According to PET-MAD, on structures that it relaxed and DFT didn't, the Heusler Co2VAl (110) surface (remark: on (110), next to Co and V) has an energy of NH3's fragments side by side by a learned potential, which relaxed the structures of -0.91 eV.